Computed values

Within LAK, Pb2SSe (space group P-4m2) is found to have a harmonic mean of the directional hole effective masses of 0.628 mₑ. Within vdW-DF-cx, Rb2Te (space group P63/mmc) is found to have a harmonic mean of the directional hole effective masses of 0.450 mₑ. SiO₂ (space group P6₂22) was studied in DFT (LDA) (remark: doubtful), where its harmonic mean of the directional hole effective masses equals 2.933 mₑ. Within PBE+D3, a two-dimensional crystal of Sn₃S₄Se₂ (+0.75% uniaxial strain in its plane, at right angles to a shortest lattice vector) is found to have a harmonic mean of the directional hole effective masses of 0.390 mₑ. SrPbHfTiO6 (space group Pmmm) was studied in DFT-PBEsol, where its harmonic mean of the directional hole effective masses equals 0.498 mₑ. Within AM05, YGaO₃ (space group R32) (remark: doubtful) is found to have a harmonic mean of the directional hole effective masses of 1.998 mₑ. ScInSi₂O₇ (space group C2) (+1% biaxial strain in the (010) plane) was studied in r²SCAN+rVV10, where its harmonic mean of the directional hole effective masses equals 2.284 mₑ. alpha-NaS (space group P-62m) (+3% uniaxial strain along [11-20], other dimensions held) was studied in DFT-PBEsol, where its harmonic mean of the directional hole effective masses equals 1.001 mₑ, its elastic strain energy equals 2.441 meV per atom and its uniaxial tensile stress (negative in compression) equals 1.529 GPa. Within DFT-PBEsol, CaH₁₂O₆I₂ (space group P321) (remark: doubtful) is found to have a harmonic mean of the directional hole effective masses of 0.896 mₑ. Within DFT-PBE, KBiHf₂O₆ (space group Pmm2) (+3% uniaxial strain along [100]) (remark: doubtful) is found to have a harmonic mean of the directional hole effective masses of 1.711 mₑ. Within DFT (LDA), MnTiO4 (space group Cmmm) (+2.4% biaxial strain in the (100) plane) (remark: doubtful: the gap is so narrow that the bands may be inverted) is found to have a harmonic mean of the directional hole effective masses of 1.309 mₑ. Sr₃PbTi₂O₉ (space group P4/mmm) was studied in DFT-PBE, where its harmonic mean of the directional hole effective masses equals 0.561 mₑ. Within DFT-PBEsol, Sc3InGaN5 (space group I4mm) (remark: doubtful) is found to have a harmonic mean of the directional hole effective masses of 0.319 mₑ. Within optB88-vdW, rutile ZnF₂ (space group P4₂/mnm) (+1.6% uniaxial strain along [100]) (remark: doubtful) is found to have a harmonic mean of the directional hole effective masses of 3.031 mₑ. Ag₃SCl (space group R3) was studied in vdW-DF-cx (remark: doubtful), where its harmonic mean of the directional hole effective masses equals 2.229 mₑ. PbZrO₃ (space group P4mm) (on the lattice of PbTiO3) was studied in MS2, where its harmonic mean of the directional hole effective masses equals 0.413 mₑ. Within r²SCAN+D3(BJ)-ATM, ordered In₀.₅Ga₀.₅S (space group R3m) is found to have a harmonic mean of the directional hole effective masses of 0.417 mₑ. WMoTe4 (space group P-6m2) was studied in rev-vdW-DF2 (remark: doubtful), where its harmonic mean of the directional hole effective masses equals 1.432 mₑ. HfZr₂O₆ (space group C2) (-2% uniaxial strain along [001]) was studied in PW91 (remark: doubtful), where its harmonic mean of the directional hole effective masses equals 2.167 mₑ. BaPbZr₂O₆ (space group P4/mmm) (-4.5% uniaxial strain along [110]) was studied in revPBE, where its harmonic mean of the directional hole effective masses equals 1.566 mₑ, its elastic strain energy equals 20.48 meV per atom and its uniaxial tensile stress (negative in compression) equals -9.652 GPa. galena (PbS) (space group Fm-3m) (+2.4% uniaxial strain along [001], other dimensions held) was studied in DFT (r2SCAN), where its harmonic mean of the directional hole effective masses equals 0.154 mₑ, its elastic strain energy equals 5.729 meV per atom and its uniaxial tensile stress (negative in compression) equals 2.872 GPa. Experimentally, unstrained PbS (Fm-3m) has a hole mass of 0.1 m_e. Within MS2, rock-salt KF (remark: doubtful) is found to have a harmonic mean of the directional hole effective masses of 2.972 mₑ. Within DFT-PBE, Rb₄Si₂GeCS₂ (space group Cm) (+2.4% uniaxial strain along [100]) (remark: doubtful) is found to have a harmonic mean of the directional hole effective masses of 2.398 mₑ. Within TASK, K₃TeF (space group Pm-3m) is found to have a harmonic mean of the directional hole effective masses of 0.995 mₑ. ReO3-type WO₃ was studied in DFT-PBEsol (remark: doubtful), where its harmonic mean of the directional hole effective masses equals 1.693 mₑ. Within DFT-PBEsol, ordered Mg₀.₂₅Cd₀.₃₇₅Zn₀.₃₇₅O (space group P3m1) (+2.4% biaxial strain in the (11-20) plane) (remark: doubtful: the gap is so narrow that the bands may be inverted) is found to have a harmonic mean of the directional hole effective masses of 0.454 mₑ. Within DFT (LDA), SnSi2CO8 (space group C2) is found to have a harmonic mean of the directional hole effective masses of 3.305 mₑ. Within DFT-PBEsol, ordered CuIn₀.₅Al₀.₅Se₂ (space group I-4) (-3% uniaxial strain along [100]) (remark: doubtful: the gap is so narrow that the bands may be inverted) is found to have a harmonic mean of the directional hole effective masses of 0.101 mₑ. Within DFT-PBEsol, ordered Zr₀.₅Ti₂.₅N₂O₃ (space group Cm) is found to have a harmonic mean of the directional hole effective masses of 0.854 mₑ. Within DFT-PBEsol, ordered MgIn₀.₅Ga₁.₅O₄ (space group R-3m) (+0.8% biaxial strain in the (0001) plane) (remark: doubtful) is found to have a harmonic mean of the directional hole effective masses of 1.526 mₑ. Within GLLB-SC, HfZrO4 (space group P-4m2) (+3.38% shear strain between [110] and [001]) (remark: doubtful) is found to have a harmonic mean of the directional hole effective masses of 1.784 mₑ. ordered Zr₀.₂₅Ti₀.₇₅O₂ (space group Immm) (+1% biaxial strain in the (001) plane) was studied in DFT (r2SCAN), where its harmonic mean of the directional hole effective masses equals 2.135 mₑ, its elastic strain energy equals 3.939 meV per atom and its average in-plane normal stress (+ tensile, − compressive) equals 6.014 GPa.